compound & space group & functional & result \\
\hline
Ba$_3$SrTe$_2$O$_9$ & P-3m1, trigonal & r2SCAN & Ba 5d projected DOS at the Fermi level (states/eV per Ba atom) 0.00; Sr 4d projected DOS at the Fermi level (states/eV per Sr atom) 0.003; Te 5s projected DOS at the Fermi level (states/eV per Te atom) 0.019; Te 5p projected DOS at the Fermi level (states/eV per Te atom) 0.008; O 2p projected DOS at the Fermi level (states/eV per O atom) 0.009 \\
MgGa$_2$Al$_2$ & C2/c, monoclinic & r2SCAN & Ga 4s projected DOS at the Fermi level (states/eV per Ga atom) 0.11; Ga 4p projected DOS at the Fermi level (states/eV per Ga atom) 0.29; Al 3p projected DOS at the Fermi level (states/eV per Al atom) 0.26 \\
MnRhO$_4$ & I4$_1$md, tetragonal & r2SCAN+U & Mn 3d projected DOS at the Fermi level (states/eV per Mn atom) 0.045; Rh 4d projected DOS at the Fermi level (states/eV per Rh atom) 0.28; O 2p projected DOS at the Fermi level (states/eV per O atom) 0.090 \\
TaNiPd$_2$ & I4/mmm, tetragonal & r2SCAN & Ta 5d projected DOS at the Fermi level (states/eV per Ta atom) 0.54; Ni 3d projected DOS at the Fermi level (states/eV per Ni atom) 0.43; Pd 4d projected DOS at the Fermi level (states/eV per Pd atom) 0.094 \\
ZrNb$_2$Sb & Cmcm, orthorhombic & r2SCAN & Zr 4d projected DOS at the Fermi level (states/eV per Zr atom) 0.64; Nb 4d projected DOS at the Fermi level (states/eV per Nb atom) 0.62; Sb 5s projected DOS at the Fermi level (states/eV per Sb atom) 0.008; Sb 5p projected DOS at the Fermi level (states/eV per Sb atom) 0.074 \\
Co$_3$Pd$_5$ & Cmmm, orthorhombic & r2SCAN & Co 3d projected DOS at the Fermi level (states/eV per Co atom) 0.78; Pd 4d projected DOS at the Fermi level (states/eV per Pd atom) 0.42 \\
Ta2VAu2 & I4/mmm & r2SCAN & Ta 5d projected DOS at the Fermi level (states/eV per Ta atom) 0.80; V 3d projected DOS at the Fermi level (states/eV per V atom) 0.96; Au 5d projected DOS at the Fermi level (states/eV per Au atom) 0.10 \\
MgIn4Sn3 & Immm & r2SCAN & In 5s projected DOS at the Fermi level (states/eV per In atom) 0.12; In 5p projected DOS at the Fermi level (states/eV per In atom) 0.27; Sn 5s projected DOS at the Fermi level (states/eV per Sn atom) 0.064; Sn 5p projected DOS at the Fermi level (states/eV per Sn atom) 0.44 \\
Nb$_3$C$_2$ & Fddd, orthorhombic & r2SCAN & Nb 4d projected DOS at the Fermi level (states/eV per Nb atom) 0.79; C 2p projected DOS at the Fermi level (states/eV per C atom) 0.097 \\
Sr$_2$Pd$_6$CuGe & C2/m, monoclinic & r2SCAN & Sr 4d projected DOS at the Fermi level (states/eV per Sr atom) 0.19; Pd 4d projected DOS at the Fermi level (states/eV per Pd atom) 0.19; Cu 3d projected DOS at the Fermi level (states/eV per Cu atom) 0.10; Ge 4s projected DOS at the Fermi level (states/eV per Ge atom) 0.055; Ge 4p projected DOS at the Fermi level (states/eV per Ge atom) 0.53 \\
ZrCu$_3$ & Fm-3m, cubic & r2SCAN & Zr 4d projected DOS at the Fermi level (states/eV per Zr atom) 1.54; Cu 3d projected DOS at the Fermi level (states/eV per Cu atom) 0.16 \\
Nb12IrAu3 & Pmmm & r2SCAN & Nb 4d projected DOS at the Fermi level (states/eV per Nb atom) 1.41; Ir 5d projected DOS at the Fermi level (states/eV per Ir atom) 0.42; Au 5d projected DOS at the Fermi level (states/eV per Au atom) 0.31 \\
Co$_2$Ni$_4$Rh$_3$ & P-1, triclinic & r2SCAN & Co 3d projected DOS at the Fermi level (states/eV per Co atom) 0.93; Ni 3d projected DOS at the Fermi level (states/eV per Ni atom) 0.97; Rh 4d projected DOS at the Fermi level (states/eV per Rh atom) 0.55 \\
Ti$_2$RhIr & Fm-3m, cubic & r2SCAN & Ti 3d projected DOS at the Fermi level (states/eV per Ti atom) 0.99; Rh 4d projected DOS at the Fermi level (states/eV per Rh atom) 0.77; Ir 5d projected DOS at the Fermi level (states/eV per Ir atom) 0.40 \\
Y$_4$MnIn & C2/m, monoclinic & r2SCAN & Y 4d projected DOS at the Fermi level (states/eV per Y atom) 0.73; Mn 3d projected DOS at the Fermi level (states/eV per Mn atom) 0.54; In 5s projected DOS at the Fermi level (states/eV per In atom) 0.019; In 5p projected DOS at the Fermi level (states/eV per In atom) 0.37 \\
YScMg$_4$Zn$_2$ & P-4m2, tetragonal & r2SCAN & Y 4d projected DOS at the Fermi level (states/eV per Y atom) 0.84; Sc 3d projected DOS at the Fermi level (states/eV per Sc atom) 0.92; Zn 3d projected DOS at the Fermi level (states/eV per Zn atom) 0.010 \\
Sc2Pt3Ge2 & Pbam & r2SCAN & Sc 3d projected DOS at the Fermi level (states/eV per Sc atom) 0.31; Pt 5d projected DOS at the Fermi level (states/eV per Pt atom) 0.14; Ge 4s projected DOS at the Fermi level (states/eV per Ge atom) 0.013; Ge 4p projected DOS at the Fermi level (states/eV per Ge atom) 0.18 \\
Ba$_5$Al & P4/mmm, tetragonal & r2SCAN & Ba 5d projected DOS at the Fermi level (states/eV per Ba atom) 0.37; Al 3p projected DOS at the Fermi level (states/eV per Al atom) 0.66 \\
Sr$_2$CrPd$_3$As$_4$ & P-4m2, tetragonal & r2SCAN & Sr 4d projected DOS at the Fermi level (states/eV per Sr atom) 0.25; Cr 3d projected DOS at the Fermi level (states/eV per Cr atom) 1.01; Pd 4d projected DOS at the Fermi level (states/eV per Pd atom) 0.38; As 4s projected DOS at the Fermi level (states/eV per As atom) 0.040; As 4p projected DOS at the Fermi level (states/eV per As atom) 0.47 \\
Y2IrPdAl4 & Amm2 & r2SCAN & Y 4d projected DOS at the Fermi level (states/eV per Y atom) 0.91; Ir 5d projected DOS at the Fermi level (states/eV per Ir atom) 0.38; Pd 4d projected DOS at the Fermi level (states/eV per Pd atom) 0.16; Al 3p projected DOS at the Fermi level (states/eV per Al atom) 0.43 \\
ScMgNiGa & F-43m, cubic & r2SCAN & Sc 3d projected DOS at the Fermi level (states/eV per Sc atom) 0.84; Ni 3d projected DOS at the Fermi level (states/eV per Ni atom) 0.75; Ga 4s projected DOS at the Fermi level (states/eV per Ga atom) 0.034; Ga 4p projected DOS at the Fermi level (states/eV per Ga atom) 0.39 \\
ZrTaNb$_3$ & Cmcm, orthorhombic & r2SCAN & Zr 4d projected DOS at the Fermi level (states/eV per Zr atom) 1.37; Ta 5d projected DOS at the Fermi level (states/eV per Ta atom) 1.15; Nb 4d projected DOS at the Fermi level (states/eV per Nb atom) 1.36 \\
ScMgZrAl & F-43m, cubic & r2SCAN & Sc 3d projected DOS at the Fermi level (states/eV per Sc atom) 0.77; Zr 4d projected DOS at the Fermi level (states/eV per Zr atom) 1.18; Al 3p projected DOS at the Fermi level (states/eV per Al atom) 0.13 \\
Zr$_4$V$_2$Zn$_3$C$_3$ & C2/c, monoclinic & r2SCAN & Zr 4d projected DOS at the Fermi level (states/eV per Zr atom) 0.58; V 3d projected DOS at the Fermi level (states/eV per V atom) 1.08; Zn 3d projected DOS at the Fermi level (states/eV per Zn atom) 0.016; C 2p projected DOS at the Fermi level (states/eV per C atom) 0.092 \\